Q: What does HSE06 ΔSCF on r2SCAN+rVV10 geometries give for a C atom (in a molecule with no bond to the surface; bonded to 3 H and C; C-C 1.52 Å) of intact adsorbed Zr(NEtMe)4 on α-cristobalite SiO2(101) with 4.9 single silanols per nm² (coverage 0.61 per nm²) (remark: not checked against measurements; at best metastable, as a reacted form is lower)?
A: The C 1s XPS binding-energy shift relative to C bonded to 3 H and C in gaseous tetrakis(ethylmethylamido)zirconium (TEMAZ) is 0.39 eV.